Calculated properties

The initial uptake of tetrakis(tert-butoxo)hafnium with no inhibitor on bare (001)-oriented C54 TiSi$_2$ compared to amorphous HfO$_2$ having 6.7 OH sites per square nanometer (p$_{precursor}$ = 10 Pa) was studied in transition-state theory on optB88-vdW//r2SCAN+rVV10 (no better than guessing on published processes) (remark: r2SCAN+rVV10 missed its lab check on sticking probabilities; first steps on ideal surfaces, not a film's selectivity; one patch of a glass that a learned potential made; the slab has a lower form; this approach missed its lab check on selectivity; uptake on TiSi2(001) may be too high), where its log10 of the uptake rate on TiSi$_2$(001) over that on HfO$_2$ at 150 °C equals 0.0, its log10 of the uptake rate on TiSi$_2$(001) over that on HfO$_2$ at 250 °C equals 0.0 and its log10 of the uptake rate on TiSi$_2$(001) over that on HfO$_2$ at 350 °C equals 0.0.